* Ti4Os5Al [P4/mmm]: r2SCAN V/N 14.4 Å³ per atom
* SrSCl [Immm]: derived from AMSET without the carriers' screening of phonons (r²SCAN's bands fitted to HSE06's, with spin-orbit coupling), and from the phonons' Boltzmann equation (r²SCAN+U) figure of merit zT at 600 K and optimal hole doping, with κl scaled from its 300 K value 0.0559
* SnZrSe4 [Imm2, No. 44]: rev-vdW-DF2 mass per unit volume 5.55 g/cc, energy above the convex hull of competing phases 38 meV per atom
* Ba2HoNbO6 (barium holmium niobate) [Fm-3m, No. 225]: r²SCAN0 formation enthalpy -3.45 eV per atom